Computed values

Sc$_2$Se$_2$Te in Immm by r2SCAN meta-GGA -> energy of formation -1.78 eV per atom